Calculated properties

With optB88-vdW, we obtain for Mg2CdO3 (Immm) (-3% biaxial strain in the (001) plane) an average volume per atom of 10.7 Å^3/atom.